formula & space group & case & method & remark & substitution energy E_sub [eV] \\
\hline
alpha-PbO2-type magnesium fluoride & - & Bi(Mg) center, substituted fraction x = 1/8 & DFT-PBEsol & - & 6.91 \\
orthorhombic Hg2MgS3 & #44 & Ga(Hg) center, substituted fraction x = 1/10 & DFT-PBEsol & - & -0.54 \\
α-PbO2-type tin dioxide & #60 & P(Sn) center, substituted fraction x = 1/8 & DFT-PBEsol & - & 1.22 \\
monoclinic PSZr & #12 & Te(S) center, substituted fraction x = 1/10 & LAK & doubtful: it includes the strain energy of another functional's geometry & 2.45 \\
trigonal Al3Pt2 & #164 & W(Pt) center, substituted fraction x = 1/18 & r2SCAN-L & doubtful: it includes the strain energy of another functional's geometry & 4.19 \\
ZrSn4S6Se4 & P3m1 & P substituting for S (site 4 of 6), 1 in 18 & N12 & doubtful: it includes the strain energy of another functional's geometry & 2.07 \\
molybdenite (molybdenum disulphide) & #194 & Pd(Mo) center, substituted fraction x = 1/18 & rev-vdW-DF2 & - & 4.81 \\
tetragonal NiSi3Sr & #107 & Ge(Si) center (5-fold site), substituted fraction x = 1/27 & OFR2 & doubtful: it includes the strain energy of another functional's geometry & -0.01 \\